Calculated properties

Q: What does r2SCAN+rVV10//rev-vdW-DF2 give for the ruthenium (0001) surface with adsorbed AlCl (1.02 nm² cell) (remark: not checked against measurements; lies above a mixture of thinner and denser layers in rev-vdW-DF2)?
A: The mean energy of adsorption per adsorbed species at 2.9 nm⁻² (more negative = stronger binding, zero = unbound) is -3.69 eV, the mean energy of adsorption per adsorbed species at 3.9 nm⁻² (more negative = stronger binding, zero = unbound) is -3.82 eV and the mean energy of adsorption per adsorbed species at 5.9 nm⁻² (more negative = stronger binding, zero = unbound) is -3.87 eV.